{"formula": "monoclinic HfO2", "sg": "P21/c", "case": "C on O's site next to a vacancy of O, charge +1, spin 1/2, on the O site with 4 Hf at a mean 2.20 Å and the O site with 3 Hf at a mean 2.08 Å, about C1 symmetry, nucleus: Hf with 6 O at 2.05 to 2.23 Å and 1 C at 2.34 Å, 2.34 Å from the atom with the most spin", "xc": "r2SCAN on HSE06 geometries", "remark": "this charge is never the stable one; the isotropic part lacks core polarization", "¹⁷⁷Hf isotropic hyperfine parameter a_iso [MHz]": 77.2, "b(¹⁷⁷Hf) in A∥ = a + 2b [MHz]": 12.1}